{"compound": "monoclinic YPd2Au8", "space_group": "C2/m, no. 12", "method": "WC", "remark": "doubtful: it includes the strain energy of another functional's geometry", "ΔEf [eV per atom]": -0.30}
{"compound": "tetragonal SrCuO2", "system": "Na_Sr center, 1 of 8 replaced", "method": "HSE12s", "density of states N(E) averaged over approximately EF ± 0.4 eV [states/eV per atom]": 0.163}
{"compound": "In3AlAs4", "space_group": "Amm2", "method": "PBEsol+D3", "calculated HOMO-LUMO gap [eV]": 0.185}
{"compound": "Y3Ag8", "space_group": "C2/m", "system": "(100) surface, 9.1 Å film", "method": "DFT (r2SCAN)", "⟨dNN⟩ [Å]": 2.897, "geometric slab thickness excluding atomic radii [Å]": 8.598, "minimum interatomic distance [Å]": 2.822}
{"compound": "La2GeI2", "space_group": "P-3m1", "system": "sheet, 3 layers", "method": "rVV10", "CBM depth below vacuum [eV]": 4.61}
{"compound": "orthorhombic YPt2Ge2", "space_group": "Cmme, no. 67", "system": "Pb_Ge center (4-fold site), 1 of 12 replaced", "method": "DFT (r2SCAN)", "remark": "doubtful: it relaxed to a cell whose proportions differ from the given one's by over 8%", "ΔE_sub [eV]": 1.32}
{"compound": "tetragonal Sr2ScPt4Zn3", "space_group": "P-4m2, no. 115", "system": "Zn_Sc⁰ center, 40 atoms/cell", "method": "DFT (r2SCAN)", "density of states N(E) averaged over approximately EF ± 0.4 eV [states/eV per atom]": 0.370}
{"compound": "cubic HfRhNiSn (110)", "space_group": "F-43m, no. 216", "system": "4.5 Å thick film", "method": "hybrid DFT (HSE06)", "density of states N(E) averaged over approximately EF ± 0.2 eV [states/eV per atom]": 0.616}
{"compound": "trigonal Sc3Co8Sn", "space_group": "P3m1, no. 156", "method": "DFT (r2SCAN)", "density of states N(E) averaged over approximately EF ± 0.4 eV [states/eV per atom]": 0.858, "DOS spin polarization near EF [%]": -56.88, "largest local magnetic moment (spin contribution) [Bohr magnetons]": 1.818}
{"compound": "Si4C", "space_group": "R-3m", "system": "(11-20) surface, 5.2 Å film", "method": "PET-OMAD-S (machine-learned potential)", "surface energy γ [J/m²]": 1.13}
{"compound": "tetragonal Fe5Pt2PdNi2 (110)", "space_group": "P4/mmm, no. 123", "system": "7.4 Å thick film", "method": "DFT-PBEsol", "magnetic moment per atom [μ_B/atom]": 1.69}
{"compound": "orthorhombic Al6PAs5", "space_group": "C222, no. 21", "system": "Te_As center (site 1 of 3), 1 of 10 replaced", "method": "optB86b-vdW", "remark": "doubtful: it includes the strain energy of another functional's geometry", "ΔE_sub [eV]": 1.21}
{"compound": "AuInBi", "space_group": "P3m1", "method": "DFT-PBEsol", "elastic stiffness coefficient c44 [GPa]": 16.40, "Poisson's ratio νH in the Hill approximation": 0.412, "longitudinal acoustic velocity (polycrystalline average) [km/s]": 2.849, "speed of sound (shear waves, polycrystal) [km/s]": 1.101, "θD^el [K]": 125.9}
{"compound": "trigonal V2Mo7", "space_group": "P-3m1, no. 164", "method": "DFT-PBEsol", "density of states N(E) averaged over approximately EF ± 0.4 eV [states/eV per atom]": 0.579}
{"compound": "MgLaZnIn", "space_group": "F-43m", "method": "PBE0", "calculated energy band gap [eV]": 0.63}
{"compound": "TaCrAlC", "system": "(10-10) film, about 8 Å thick (on the ordered crystal's own axes), with Ti for the outermost Al", "method": "DFT (r2SCAN)", "density of states N(E) averaged over approximately EF ± 0.2 eV [states/eV per atom]": 0.550, "DOS spin polarization near EF [%]": 27.56, "largest local magnetic moment (spin contribution) [Bohr magnetons]": 3.025}